DFT results

an O vacancy in a stack of amorphous HfO2 between TiN(001) electrodes, 4.3 Å from the electrode's outer plane at interface 2, in the amorphous HfO2, at a site bonded to 3 Hf, 8.6×10¹³ per cm²
functional: HSE06
remark: one site in one model; not checked against measurements
E_form (E_F = electrode Fermi level, μ referenced to molecular O2): 6.39 eV
energy to transfer this site's O into an inner interstitial site of the electrode (negative if energetically favourable): 8.05 eV
energy cost of moving oxygen from this site into an existing nitrogen vacancy in the electrode (negative when favourable): 2.36 eV
relocation energy of oxygen from this site to the nearest interface (negative if favorable): 1.91 eV

V_N defect in the TaN(001)–a-Al2O3–TaN(001) sandwich, in the electrode's outer plane at interface 1, at a site bonded to 1 Al + 5 Ta, 8.0×10¹³ per cm²
functional: LAK
remark: one site in one model; includes a wider rearrangement of the stack; not checked against measurements
E_form (E_F = electrode Fermi level, μ referenced to molecular N2): 2.42 eV

V_O in an W(110)/m-HfO2(010)/W(110) stack with 5.6 extra O atoms per nm², 3.9 Å from the electrode's outer plane at interface 1, in the monoclinic HfO2, at a site bonded to 3 Hf, 9.4×10¹³ per cm²
functional: HSE06
remark: one site in one model; includes a wider rearrangement of the stack; not checked against measurements
E_form (E_F = electrode Fermi level, μ referenced to molecular O2): 5.59 eV
energy to transfer this site's O into an inner interstitial site of the electrode (negative if energetically favourable): 6.15 eV
relocation energy of oxygen from this site to the nearest interface (negative if favorable): 1.81 eV

Ru on Si's site in a stack of amorphous SiO2 between Ru(0001) electrodes with 1.1 more O per nm², 2.1 Å from the electrode's outer plane at interface 1, at a site bonded to 4 O, 10.5×10¹³ per cm²
functional: r2SCAN
remark: one site in one model; includes another atom's leaving its site; not checked against measurements
formation energy at the electrode's Fermi level (against hcp Ru and Si): 4.95 eV